{"compound": "Zn8Pt2Mn", "space_group": "Immm", "method": "HSE", "remark": "not the ground state", "density of states within about 0.4 eV of the Fermi energy [states/eV per atom]": 0.248, "spin polarisation of the electronic states near the Fermi level [%]": -4.55, "highest spin moment of any atom [Bohr magnetons]": 4.134}
{"compound": "AlCu2Ni", "space_group": "P4/mmm", "method": "r2SCAN+rVV10", "density of states within about 0.4 eV of the Fermi energy [states/eV per atom]": 0.398}